Relaxed structures from a DFT study of Al on Si's site next to interstitial H in HfSiO4 (I41/amd)

They can include metastable forms and reference structures, such as a clean host or a free molecule. Learned potentials proposed many of the starting structures, and made any amorphous part.

A periodic cell (AlHHf30O120Si29, charge -2), relaxed in HSEsol:
181
Lattice="9.8199 3.2733 8.8908 3.2733 -9.8199 -8.8908 -3.2733 9.8199 -8.8908" pbc="T T T"
O -0.037 1.216 -15.883
Si 0.002 0.009 -14.812
O 1.203 -3.271 -14.333
O 1.186 0.024 -13.716
Si 0 3.263 -13.355
Hf 3.274 -0.008 -13.341
O 3.274 2.062 -12.94
O 3.273 -2.063 -12.845
O -0.012 2.068 -12.275
O 0.009 4.478 -12.308
Si 3.278 3.268 -11.864
Si 3.271 -3.29 -11.828
Hf 0.003 0.022 -11.844
O -2.092 6.531 -11.475
O 2.06 0.012 -11.425
O 4.493 0.013 -11.424
O 2.06 -3.299 -10.755
O 4.482 -3.298 -10.755
O 2.075 3.264 -10.787
O 4.486 3.261 -10.789
Si 3.265 -6.543 -10.377
Si 3.276 0.003 -10.371
Hf 6.552 3.273 -10.371
Hf 0.002 3.363 -10.384
O 6.555 -1.208 -9.953
O -0.009 1.229 -9.964
O 6.555 1.21 -9.96
O 0 5.35 -10.036
O 3.24 -7.746 -9.306
O 3.273 -5.34 -9.299
O 3.274 -1.21 -9.303
O 3.277 1.208 -9.294
O 3.285 5.334 -9.305
Hf 3.272 -3.276 -8.882
Si -0.005 0.024 -8.898
Si 6.561 0.002 -8.887
Hf 3.27 3.285 -8.893
Al -0.002 6.683 -8.863
O 1.202 -3.27 -8.471
O 5.34 -3.277 -8.469
O 1.212 3.291 -8.477
O 5.343 3.271 -8.487
O 7.758 3.271 -8.485
H -0.017 8.266 -8.159
O 5.336 -6.567 -7.836
O 1.206 0.002 -7.832
O 5.342 -0.005 -7.829
O 7.759 0.007 -7.811
O -1.261 6.424 -7.688
O 1.26 6.434 -7.69
Hf 3.271 -6.554 -7.417
Si 6.551 -3.303 -7.4
Hf 3.274 0.008 -7.424
Si 0.001 3.284 -7.409
Si 6.552 3.272 -7.414
Hf 3.224 6.545 -7.375
O 3.27 -4.481 -7.008
O 3.27 -2.061 -7.002
O 3.272 2.072 -7.007
O 9.858 2.078 -6.994
O 3.304 4.476 -6.993
O -0.001 2.055 -6.354
O 6.554 -4.519 -6.344
O 6.555 -2.085 -6.339
O 6.545 2.065 -6.342
O 0.001 4.44 -6.287
O 6.546 4.479 -6.339
O 0.004 8.622 -6.14
Hf 6.545 -6.65 -5.961
Si 3.271 -3.273 -5.931
Hf 6.557 -0.009 -5.941
Si 3.279 3.272 -5.926
Hf 0 6.533 -5.919
Hf 6.539 6.548 -5.934
O 2.063 0.042 -5.556
O 4.486 0.04 -5.557
O 4.479 -6.573 -5.541
O 8.608 0.01 -5.499
O 8.607 6.547 -5.532
O 4.487 6.554 -5.497
O 2.071 6.546 -5.444
O 2.052 -3.28 -4.88
O 4.49 -3.282 -4.882
O 2.072 3.274 -4.853
O 4.487 3.27 -4.854
O 8.603 3.263 -4.86
O 8.609 -3.286 -4.844
O 2.09 9.845 -4.824
Si 3.275 0.029 -4.489
Hf -0.002 3.274 -4.451
Hf 6.539 -3.3 -4.45
Si 9.802 0.009 -4.412
Hf 6.55 3.271 -4.448
Si 3.292 6.552 -4.414
O 6.551 -1.212 -4.054
O -0.013 1.209 -4.051
O 6.556 -5.353 -4.046
O 6.556 1.206 -4.047
O -0.002 5.324 -4.008
O 6.549 5.339 -4.038
O 6.539 7.75 -4.039
O 3.272 -1.2 -3.483
O 9.811 -5.339 -3.374
O 3.275 1.223 -3.403
O 9.793 -1.206 -3.348
O 9.797 1.214 -3.339
O 3.299 5.341 -3.346
O 3.295 7.757 -3.342
Hf 3.274 -3.265 -2.957
Hf 9.811 -3.271 -2.957
Si 6.552 -0.007 -2.979
Hf 3.274 3.276 -2.959
Si 6.547 6.546 -2.963
Hf 3.276 9.824 -2.958
O 5.365 -3.292 -2.588
O 11.877 -3.271 -2.555
O 1.201 3.274 -2.555
O 5.346 3.28 -2.557
O 7.753 3.285 -2.561
O 7.76 -3.266 -2.54
O 5.334 9.837 -2.541
O 1.202 0.016 -1.925
O 5.339 0.014 -1.925
O 7.748 -0.009 -1.894
O 5.343 6.544 -1.887
O 7.751 6.551 -1.892
Si 6.538 -3.274 -1.479
Hf 3.272 -0.003 -1.521
Hf 9.807 0.006 -1.465
Si 6.552 3.284 -1.484
Hf 3.278 6.546 -1.463
Si 6.553 9.821 -1.477
O 3.275 -2.02 -1.304
O 9.818 -4.481 -1.071
O 9.818 -2.066 -1.064
O 3.277 2.1 -1.129
O 9.81 2.075 -1.062
O 3.274 4.491 -1.056
O 6.5 -2.065 -0.408
O 6.577 2.079 -0.414
O 6.544 4.489 -0.41
O 6.531 8.61 -0.411
O 6.592 11.03 -0.407
Si 9.809 -3.274 0.006
Hf 0.034 0.008 -0.006
Hf 6.51 0.009 -0.008
Si 3.274 3.256 -0.012
Hf 6.553 6.559 0.004
O 8.605 -0.004 0.409
O 2.028 0.192 0.374
O 4.516 0.181 0.376
O 4.481 6.534 0.411
O 8.608 6.565 0.417
O 8.608 -3.272 1.078
O 11.022 -3.27 1.071
O 4.484 3.251 1.059
O 8.612 3.287 1.074
Si 3.27 -0.21 1.407
Si 9.808 0.001 1.484
Hf 6.546 3.269 1.478
Hf 6.596 9.816 1.52
O 6.514 -1.194 1.898
O 6.583 1.221 1.903
O 6.546 5.332 1.896
O 6.514 7.742 1.903
O 3.273 1.118 2.516
O 9.81 1.212 2.549
O 9.811 -1.207 2.554
Hf 9.817 3.278 2.95
Si 6.548 0.011 2.971
Si 6.538 6.537 2.97
O 5.339 3.256 3.367
O 7.751 3.285 3.374
O 7.763 -0.01 4.039
O 7.745 6.542 4.043
Hf 9.824 -0.001 4.449
Si 6.542 3.274 4.443
O 9.814 2.07 4.838
O 6.557 2.072 5.52
Si 9.81 3.275 5.912
O 8.609 3.271 6.989
